Computed values

## Tl2PbOsO6 [R-3]
Boltzmann transport at a constant relaxation time (r2SCAN's bands fitted to HSE06's, with spin-orbit coupling) results
(S²σ)_max for electron doping (CRTA, τ = 10 fs, T = 600 K): 43.3 μW/(cm K²)
(S²σ)_max for electron doping along the highest-PF axis (CRTA, τ = 10 fs, T = 600 K): 69.7 μW/(cm K²)
maximum p-type power factor at 600 K (τ = 10 fs): 43.7 μW/(cm K²)
peak thermoelectric power factor (PF) for holes along the most favourable axis at 600 K with a constant relaxation time of 10 fs: 51.0 μW/(cm K²)
S (undoped, T = 600 K): 199 μV/K
inertial (conductivity) effective mass at 10²¹ electrons/cm³ and 600 K: 1.07 mₑ